Sc2Pd9Zn in P4/mmm | DFT (r2SCAN) | PDOS(E_F) of scandium 3d orbitals per eV per atom of Sc 0.40 | PDOS(E_F) of palladium 4d orbitals per eV per atom of Pd 0.74 | PDOS(E_F) of zinc 3d orbitals per eV per atom of Zn 0.014
Fe7Si2O12 in C2/c | r2SCAN+U shifted to the HSE06 gap | calculated absorption onset energy minus bandgap 0.08 eV | E_onset (direct absorption, α = 10/μm) 1.42 eV | α at 589 nm (direct transitions only) 11 per μm | photovoltaic efficiency limit of a 0.5 μm film from direct optical transitions 24.9 %
Sr2IrBiN in P4/mmm | r2SCAN+rVV10 | width of the hyperbolic region 0.46 eV | ⟨ε_2^inter⟩ (800–2500 nm) 15
Y4CNS2 in P2/m | DFT (r2SCAN) | number of electrons in occupied 3p states per S atom 4.7 | occupied S 3p band centre relative to E_F -4.84 eV
Ti6SnSb in Pm-3 | DFT (r2SCAN) | 400–700 nm absorption cross section per volume of a sphere in water in the small-particle limit 16 μm²/μm³ | 700–1350 nm absorption cross section per volume of a sphere in water in the small-particle limit 4.6 μm²/μm³
TaSe3 in P2_1/m | r2SCAN+rVV10 | average Bader charge of Ta 1.81 e | average Bader charge of Se -0.60 e
Pd3BiP in Pnma | DFT (r2SCAN) | imaginary part of the dielectric constant due to interband transitions at 0.5 eV 83 | imaginary part of the dielectric constant due to interband transitions at 0.75 eV 65 | imaginary part of the dielectric constant due to interband transitions at 1 eV 49 | imaginary part of the dielectric constant due to interband transitions at 1.25 eV 37 | imaginary part of the dielectric constant due to interband transitions at 1.5 eV 33 | imaginary part of the dielectric constant due to interband transitions at 2 eV 19
Rb2AuAs in Cmcm | r2SCAN+rVV10 | slope of E_g versus pressure -46.1 meV/GPa | calculated bandgap volume deformation potential α_V 0.99 eV | calculated volume deformation potential of the minimum direct band gap 0.99 eV | incompressibility K 21.6 GPa